We ran r²SCAN on monoclinic AgMg2Ga2NOF12 in Cm, no. 8 and found that its net magnetic moment μ is 0.00 μB per atom. When triclinic Ca3TiOS4 in P-1, no. 2 is calculated with r²SCAN, the net magnetic moment μ is 0.00 μB per atom.